Calculated properties

amine-functionalized monoclinic HfO2(001) bearing 3.8 bridging NH2 and 3.8 bridging OH groups per square nanometer, Cl atom (bonded to Mo, and to Hf of the surface; accepting an H bond from N) of intact adsorbed MoO2Cl2, 0.95 nm⁻² coverage
functional: PBEsol ΔSCF on r²SCAN+rVV10 geometries
remark: its lab check passed, but had no case like this; the surface is metastable, as it has a lower form
core-level Cl 2p3/2 binding energy (from the vacuum level of the adsorbate-free surface, calibrated to one measured line): 202.82 eV